CsCl-type TlI in Pm-3m by the learned potential PET-MAD -> energy of the lowest competing structure found relative to the crystal (both relaxed with a machine-learned potential only) -9 meV/atom
Na2H2S3O10F2 in C2 by r²SCAN+rVV10 -> formation energy -1.7 eV atom⁻¹